When the (100) surface of Sc4RuCo in I422 (9.4 Å film) is calculated with r²SCAN+rVV10, the calculated band-gap energy is 0.00 eV.